First-principles data

Crystal & Symmetry & System & Method & Remark & max. atomic spin moment m$_{s}$ [μ_B] \\
\hline
EuTe(001) surface & #225 & slab thickness = 6.4 Å & revPBE & - & 7.053 \\
MnBi$_{2}$Se$_{2}$Te$_{2}$ & #166 & - & DFT (LDA) & - & 4.358 \\
Ca$_{2}$Ti$_{2}$MnO$_{8}$(110) surface & #12 & slab thickness = 15.6 Å & DFT-r2SCAN & - & 2.503 \\
NiBr2 & R-3m & sheet, 1 layer & HSE03 & - & 1.581 \\
Na$_{5}$CoSO$_{2}$ & #123 & - & DFT (LDA) & - & 1.754 \\
post-perovskite CaIrO$_{3}$ & - & - & DFT-HSE06 & - & 0.490 \\
AsFeO$_{3}$ & #160 & - & DFT-PBE & - & 3.765 \\
In$_{2}$AlN$_{3}$ & #36 & neutral In vacancy defect (site 2 of 2), calculated in a cell of 24 atoms & DFT-PBEsol & doubtful & 0.501 \\